Compound & Space group & Case & Method & Remark & Result \\
\hline
tantalum disilicide & P6$_2$22 & interstitial boron (B$_\text{i}$) diffusion, along the fastest axis, parallel to the (001) plane, B$_2$H$_6$ and H$_2$ partial pressures of 1 bar each, dilute-solution approximation, compound formation neglected & r2SCAN + harmonic transition-state theory & not checked against measurements & log10 P (permeability in atoms/m/s, T = 100 °C) -20.4; log10 P (permeability in atoms/m/s, T = 400 °C) 1.1; log10 P (permeability in atoms/m/s, T = 800 °C) 11.2 \\
the reaction MoO2Cl2* → MoOCl2* + O* on Mo(321) precovered with 7.2 CH3 per nm² & - & 1.11 nm² cell & rev-vdW-DF2 & this method missed its lab check on clean surfaces' barriers; the saddle has no imaginary mode on a rigid slab; the layer rearranges into a higher form than its reference, and a lower one may exist; the search may have missed a lower arrangement of the layer & TS energy vs. gas-phase reactant -3.36 eV; E$_{TS}$(covered) − E$_{TS}$(clean), both relative to the gas phase 2.53 eV \\
hydroxylated monoclinic ZrO2(-111), with 4.5 bridging OH per nm² & - & O atom (in CH3O3S; bonded to S; accepting an H bond from O) of reacted MeSO3H (split into CH3O3S (on Zr) and H (on O)), coverage 0.75 per nm² & r2SCAN ΔSCF on r2SCAN+rVV10 geometries & not checked against measurements; other products may be lower & initial-state part of the O 1s shift (relative to O bonded to S in gaseous MeSO3H) 0.09 eV \\
monoclinic hafnia & P2$_1$/c & tungsten–silicon defect pair (WHf–SiHf), charge -2, spin 1, about C1 symmetry, nucleus: Hf with 7 O at 2.07 to 2.22 Å, 3.16 Å from the atom with the most spin & r2SCAN on HSE06 geometries & hardly checked against measurements for such a metal; may be spin-contaminated; the isotropic part lacks core polarization & isotropic component of the ¹⁷⁷Hf hyperfine tensor 10.6 MHz; ¹⁷⁷Hf anisotropic hyperfine parameter b (A∥ = a + 2b) 0.14 MHz \\
a single Sb adatom on TiN(111), with a full layer of NH in the places of the next N & - & - & r2SCAN+rVV10 & it has partly or wholly broken a bond of the surface; an idealized termination & distance to the closest H atom at the energetically most favorable site 1.74 Å; z$_{ad}$ − z$_{top}$(clean) at the lowest-energy site 1.05 Å; Bader charge in the ground-state adsorption site 0.64 e; adatom local spin magnetic moment, magnitude, by Hirshfeld analysis at the energetically most favourable site 0.38 μ_B \\
clean anatase TiO$_2$(101) surface & - & Si atom (bonded to 3 H and N) of intact adsorbed SiH3(NiPr2), adsorption density 0.86 nm⁻² & HSE06 ΔSCF on r2SCAN+rVV10 geometries & its lab check passed, but had no case like this & Si 2p3/2 BE (vs. E$_{vac}$ of the adsorbate-free surface, one-point calibration to experiment) 106.36 eV \\
zinc-blende gallium phosphide & F$\bar{4}$3m & vacancy–silicon defect pair (VGa–SiGa), charge +1, spin 3/2, about Cs symmetry, nucleus: P with 4 Ga at 2.36 to 2.37 Å, 3.79 Å from the atom with the most spin & DD-PBE0 on HSE06 geometries & the ground state is unsure; the isotropic part lacks core polarization & A$_{iso}$(³¹P) 11.4 MHz; ³¹P anisotropic hyperfine coupling constant b (A∥ = a + 2b) 6.65 MHz \\
an S vacancy with added F near the interface of amorphous HfO2 on monolayer WS2 & - & 1.5 Å into the monolayer WS2 from interface 1 & HSE06+D3(BJ) & one site in one model; includes a wider rearrangement of the stack; its depth differs with its charge; not checked against measurements & E$_b$(F) at constant q = -2 (vs. free F atom, E$_b$ > 0 means bound) 4.14 eV; binding energy (positive if bound) relative to a free F atom, Fermi level at the CBM of monolayer WS$_2$ 4.05 eV \\
(benzene)(1,3-cyclohexadiene)ruthenium adsorbed on bare W(110) & - & coverage 0.88 × 10¹⁴ cm⁻², molecular state & rev-vdW-DF2 & the same calculation in r2SCAN+rVV10 missed its lab check; partly dissociated, with a bond stretched by over 18% & adsorption energy (negative if bound) -5.23 eV \\
the reaction Al(N(CH3)2)2(EtCp)* → Al(N(CH3)2)(EtCp)* + N(CH3)2* on Al-terminated Ni2Al3(10-11) & - & - & RPBE//rev-vdW-DF2 & an adsorbate's ring lies on the surface, and has nearly left its metal; the barrier may be far too high, as the path may not begin at the reactant's lowest pose & activation barrier relative to the adsorbed reactant 0.80 eV \\
hexagonal La$_2$O$_3$(0001) surface, bare & - & etch step F2(g) → F (on 2 La and 1 O) + F (on 3 La), with the surface's La-O formed (F2 breaking its F-F bond), cell area 1.20 nm² & r2SCAN+rVV10 & not checked against measurements; no saddle was found & E$_a$ from the start of the path 0.00 eV \\
reaction C2H2* → 2 CH* on Al-terminated D023-ZrAl3(110) & - & - & harmonic transition-state theory on r2SCAN+rVV10//rev-vdW-DF2 & the same calculation in rev-vdW-DF2 missed its lab check on barriers & log10 of the forward rate coefficient in s⁻¹ at 200 °C 0.4; log10 of the forward rate coefficient in s⁻¹ at 300 °C 2.7; log10 of the forward rate coefficient in s⁻¹ at 400 °C 4.3; base-10 logarithm of the per-site reverse rate constant in s⁻¹ at 300 °C and unit coverages 1.1; common logarithm of the reaction probability per molecule striking the surface from the gas at 300 °C 0.0 \\